ZnSc2VO6 (space group P1, no. 1) by r2SCAN+U and HSE06 (remark: signs depend on the cell's orientation) => d11 4.1 pC/N, d12 -7.6 pC/N, d13 -4.0 pC/N, d14 12.0 pC/N, d15 -17.9 pC/N, d16 -5.8 pC/N
ordered ZnTe0.5Se0.5 (space group I-42d, no. 122) by r2SCAN+rVV10 and r2SCAN (remark: signs depend on the cell's orientation) => d14 0.4 pC/N, d36 0.6 pC/N
K2Hg3Ge2S8 (space group C2) by r2SCAN+rVV10 and r2SCAN (remark: signs depend on the cell's orientation) => d14 5.6 pC/N, d16 -3.2 pC/N, d21 -2.6 pC/N, d22 2.5 pC/N, d23 1.4 pC/N, d25 2.1 pC/N
MgMnGaO4 (space group P4122) by r2SCAN+U and HSE06 (remark: signs depend on the cell's orientation) => d14 0.0 pC/N
Hf2ZrPt4Sb4 (space group I-42m, no. 121) by r²SCAN (remark: signs depend on the cell's orientation) => d14 0.6 pC/N, d36 1.0 pC/N
GaAlSe3 (space group Cc, no. 9) by r2SCAN+rVV10 and r2SCAN (remark: signs depend on the cell's orientation) => d31 0.1 pC/N, d32 -0.2 pC/N, d33 0.3 pC/N, d35 -0.3 pC/N
Ca3GeS4 (space group Pmm2) by r²SCAN (remark: signs depend on the cell's orientation) => d15 31.2 pC/N, d24 15.5 pC/N, d31 -2.8 pC/N, d32 1.1 pC/N, d33 4.4 pC/N
AgVP2Se6 (space group P1) by r2SCAN+rVV10 and HSE06 (remark: signs depend on the cell's orientation) => d21 -2.8 pC/N, d22 2.2 pC/N, d23 0.8 pC/N, d24 1.2 pC/N, d25 -1.9 pC/N, d26 0.0 pC/N
Ba2Se3S (space group P1) by r2SCAN+rVV10 and r2SCAN (remark: signs depend on the cell's orientation) => d31 -1.7 pC/N, d32 1.7 pC/N, d33 0.3 pC/N, d34 1.8 pC/N, d35 -0.3 pC/N, d36 0.5 pC/N
HgCd2S3 (space group Cc, no. 9) by r2SCAN+rVV10 and r2SCAN (remark: signs depend on the cell's orientation) => d11 7.8 pC/N, d12 -8.2 pC/N, d13 0.4 pC/N, d15 10.9 pC/N, d24 11.9 pC/N, d26 -15.0 pC/N
ScIn(AsO4)2 (space group I-4m2, no. 119) by r²SCAN (remark: signs depend on the cell's orientation) => d15 -3.5 pC/N, d31 0.3 pC/N
SbAsP2 (space group Cm, no. 8) by r2SCAN+rVV10 and r2SCAN (remark: signs depend on the cell's orientation) => d11 8.8 pC/N, d12 -1.0 pC/N, d13 -3.3 pC/N, d15 33.4 pC/N, d24 -3.8 pC/N, d26 1.3 pC/N